DFT results

Al₂AuNb in No. 123, (103) slab | DFT-r2SCAN | surface energy 1.2 J/m2
4H-silicon carbide, (0001) slab | DFT-r2SCAN (remark: may be polar) | surface energy 4.3 J/m2 [measured: SiC (hexagonal, P63mc): mean surface energy 3 J/m²]
Nb₃Ge (niobium-germanium) in No. 86, (100) slab | r²SCAN+rVV10 | surface energy 2.6 J/m2
VNbC₂ in No. 166, (101̄4) slab | DFT-r2SCAN | surface energy 1.4 J/m2
GdCuSb2 in P4/nmm, (001) surface | DFT-r2SCAN | surface energy 0.8 J/m2
W (tungsten) in No. 223, (221) slab | DFT-r2SCAN | surface energy 3.9 J/m2 [measured: W (Im-3m): mean surface energy 2.9 J/m² (crystal-vapor)]
InSmS₃ in No. 161, (112̄0) slab | r²SCAN+rVV10 | surface energy 0.7 J/m2
Mo₂Cs₃Cl₉ in No. 194, (101̄0) slab | r²SCAN+U+rVV10 (remark: may be polar) | surface energy 0.3 J/m2
PtB (platinum monoboride) in No. 166, (101̄1) slab | DFT-r2SCAN | surface energy 1.9 J/m2
half-Heusler SnPdZr, (100) slab | r²SCAN+rVV10 (remark: may be polar) | surface energy 2.0 J/m2
Ba2La2MgTi3O12 in R-3m, (10-11) surface | DFT-r2SCAN (remark: perhaps lowered by a distortion) | surface energy 1.2 J/m2
Ga₂GeSe in No. 122, (112) slab | DFT-r2SCAN | surface energy 0.8 J/m2
CdCuAgSiTe₄ in No. 82, (112) slab | r²SCAN+rVV10 | surface energy 0.5 J/m2
TaNdNaKO₅ in No. 129, (001) slab | DFT-r2SCAN | surface energy 0.6 J/m2
Sc₅Si₃ in No. 193, (112̄2) slab | DFT-r2SCAN | surface energy 1.5 J/m2
V₇NbLa₈O₃₂ in No. 1, (011) slab | DFT-r2SCAN | surface energy 0.6 J/m2